{"formula": "AlB2-type NbB2", "case": "uniaxial strain ε = +1% along [0001]", "xc": "r2SCAN meta-GGA", "(ρλ)_ab [10⁻¹⁶ Ω m²]": 5.987, "ρ0λ along c [10⁻¹⁶ Ω m²]": 5.901, "elastic strain energy [meV atom⁻¹]": 0.897, "σ (uniaxial, tension positive) [GPa]": 3.298}
{"formula": "B1 Y2", "sg": "R-3m", "xc": "DFT-LDA", "(ρλ)_ab [10⁻¹⁶ Ω m²]": 9.370, "ρ0λ along c [10⁻¹⁶ Ω m²]": 16.29}